Calculated properties

At the HSE06 level, a sheet of GaS (on the lattice of GaSe) shows an ionization potential of 6.59 eV. According to PBEsol, a 2D sheet of S4Se2Sn3 has an ionization potential of 6.16 eV. According to r2SCAN, a 2D sheet of ordered SnS1.5Se0.5 has an ionization potential of 6.53 eV. At the HSE06 level, a 2D sheet of germanous oxide shows an ionization potential of 6.30 eV. At the r2SCAN+SOC level, a 2D sheet of ordered WSe1.5Te0.5 (remark: doubtful) shows an ionization potential of 4.68 eV. According to r2SCAN, a 2D sheet of ordered SnSe0.5Te0.5 (ε_biax = +2% in plane) has an ionization potential of 4.55 eV. At the HSE06@PBE level, a 2D sheet of gallium monoselenide (uniaxially strained in-plane by -1.5%, normal to a shortest lattice vector) shows an ionization potential of 6.31 eV. At the PBE level, a 2D sheet of stannous selenide shows an ionization potential of 4.48 eV. At the HSE03 level, a 2D sheet of Bi2SnTe4 shows an ionization potential of 5.18 eV. According to HSE06, a 2D sheet of ordered TiSe1.5S0.5 has an ionization potential of 6.74 eV. At the LDA level, a 2D sheet of Ge2S5Sb2 shows an ionization potential of 5.38 eV. At the PBEsol level, a 2D sheet of CaCdCl4 shows an ionization potential of 8.00 eV.